DFT results

| crystal | symmetry | case | theory | result |
|---|---|---|---|---|
| VSe2 | P6_3/mmc, hexagonal | no spin | r2SCAN+rVV10 | shear modulus 28.6 GPa; E-modulus 70.8 GPa |
| Tb4InSe3 | I4/mmm | - | r2SCAN+rVV10 | elongation of the Wulff shape 1.06; particle flatness (Wulff model) 1; area-weighted mean surface energy from the Wulff construction 0.84 J/m^2; 5 nm particle formation energy -1.537 eV per atom; sphericity of the equilibrium crystal shape 0.82; area fraction of {001} facets in the Wulff shape 28.7 % |
| Gd24YGa7O48 | Cm | - | r²SCAN | shear modulus 59 GPa; E-modulus 155 GPa |
| BaCaTi2O6 | Pmm2 | - | r²SCAN | K0 114 GPa |
| Ti5Ga3 | P6_3/mcm, hexagonal | - | r²SCAN | shear modulus 87 GPa; E-modulus 211 GPa |
| Cr3GeN | P-42_1m, tetragonal | V_N^×, N-rich | r²SCAN | defect formation energy 2.4 eV |
| TaNiAs | Pnma | - | PBEsol | K0 217 GPa |
| ScW15Rh48 | Fmm2, orthorhombic | - | r²SCAN | theoretical density 14.27 g/cc; ΔE vs. competing phases -4 meV atom⁻¹; E_coh 6.32 eV per atom; DOS at EF 0.71 per eV per atom |
| KMgSb | P4/nmm, tetragonal | - | r2SCAN+rVV10 | net spin moment 0.0 Bohr magnetons per atom |
| Cu2Sb-type MnAlGe | P4/nmm, tetragonal | (001) surface, sites: 1 | RPA, on RPBE's structures | adsorption energy ΔE_ads of H at the random-phase approximation (RPA) level -0.17 eV |
| Ni15Ti4O24 | P-3m1, trigonal | - | r2SCAN+U | maximum local magnetic moment 1.69 μ_B; magnetisation μ0M 0.43 T; min(E_non-FM) − EFM -45 meV per magnetic atom |
| Sc2Mg2Co | I4/mmm, tetragonal | (001) surface | r²SCAN | WF 3.2 eV |
| Zr2TlN | P6_3/mmc, hexagonal | - | r²SCAN | shear modulus 75 GPa; E-modulus 190 GPa |
| Mg2GeO4 | P4_122, tetragonal | - | r²SCAN | net spin moment 0.0 Bohr magnetons per atom |
| Bi5Ta3O15 | Pnc2, orthorhombic | - | G0W0 from r2SCAN | quasi-particle gap from single-shot GW 3.14 eV |
| Ta2B | I4/mcm, tetragonal | temperature: 1600 | PET-MAD, by classical dynamics at 300 K | linear thermal expansion coefficient at 300 K from molecular dynamics with a universal interatomic potential 5.5 ppm/K |